DFT results

Compound  Symmetry  System  Functional  Remark  γus (normal relaxation only) [mJ/m²]
cubic NiAl  Pm-3m  slip along [001] on the (100) plane  PBEsol on r²SCAN geometries  not checked against measurements  1528